Within DFT-r2SCAN, an In atom (bonded to 5 O at 2.06 to 2.26 Å) (the lower in coupling of 2 such) in a-InGaZnO4 cooled at a rate of 3 × 10¹² K/s (defect-free, melt-quenched sample 1) (remark: such values missed their lab check, which had only other elements; a learned potential made the glass) is found to have a nuclear quadrupole interaction constant C_Q(¹¹⁵In) of 48 MHz and a quadrupole asymmetry parameter η of 0.51.